Simulation summary

With PBE0, we obtain for CdTe a theoretical lowest direct band-gap energy E_dir of 2.073 eV. Measurements on it find a band gap of 1.49 eV (zincblende, 298 K, direct). Calculations on H4PF [#186] with HSE06 yield a theoretical lowest direct band-gap energy E_dir of 7.189 eV. Calculations on ZrTe2O8 [#164] with PBE0@PBE yield a theoretical lowest direct band-gap energy E_dir of 5.222 eV. With r²SCAN, we obtain for Cd3Se2Te [#186] a theoretical lowest direct band-gap energy E_dir of 0.603 eV.